{"formula": "Pd2HfSn", "sg": "Pmmn", "xc": "r2SCAN", "bulk modulus B_0 [GPa]": 160}
{"formula": "Os₂NpSi₂", "sg": "I4/mmm", "xc": "r2SCAN", "principal component of the electric field gradient at the silicon site [×10²¹ V/m²]": 1.76, "Si quadrupolar asymmetry parameter η_Q": 0.02}